DFT results

1. Nb6PdAu in Pm-3, wavelength: 633, thickness: 10: r2SCAN, from the optical spectrum plasma energy of the free electrons 3.48 eV
2. Re2O3NF2 in Pmmm: r2SCAN+rVV10, from the optical spectrum plasma energy of the free electrons 5.74 eV